DFT results

P42/nmc Nb4O5(100) on Pm-3m CoGa(110) / r2SCAN+rVV10 / W_sep: 3.33 J m⁻² / shortest interatomic distance across the interface: 2.04 Å / contact potential V_c: -1.22 eV
ErMg(110) deposited on InGaN2(100) [wurtzite (11-20)] / r2SCAN+rVV10 (remark: this method failed a lab check: work of separation) / W_sep: 2.94 J m⁻²